Calculated properties

With OFR2, we obtain for MgTaPd6 (P4/mmm) an average volume per atom of 14.9 Å^3/atom. Calculations on Al8Pb (I4/mmm) with DFT-HSE06 yield an average volume per atom of 18.3 Å^3/atom. With DFT-HSE06, we obtain for Pd2AuIn4 (C2/m) an average volume per atom of 21.8 Å^3/atom. Calculations on IrNi3Ge2Si2 (Pm) with MACE-MPA-0 (machine-learned potential) yield an average volume per atom of 13.5 Å^3/atom. With DFT-r2SCAN, we obtain for MgIrZn2O6 (R3) (at 10 GPa) an average volume per atom of 9.9 Å^3/atom. With DFT-r2SCAN, we obtain for La2NiCdO6 (R-3) (ordered R-3 structure with 50% unlike-atom pairs) an average volume per atom of 12.9 Å^3/atom. With DFT-PBEsol, we obtain for Al5Ga2P6As (R3m) (at 3 GPa) an average volume per atom of 20.0 Å^3/atom. With DFT-r2SCAN, we obtain for Zn2Ge3 (C2/m) an average volume per atom of 17.6 Å^3/atom. Calculations on CdGeTeO6 (P312) with SevenNet-l3i5 (machine-learned potential) yield an average volume per atom of 12.6 Å^3/atom. Calculations on NbPd2Al (P4/mmm) with DFT-HSE06 yield an average volume per atom of 15.0 Å^3/atom. With r2SCAN+rVV10, we obtain for PbAs (C2/m) (-3% uniaxial strain parallel to [001]) an average volume per atom of 29.6 Å^3/atom. With SevenNet-l3i5 (machine-learned potential), we obtain for Fe2AuCo2NiGa2 (P-4m2) an average volume per atom of 12.8 Å^3/atom.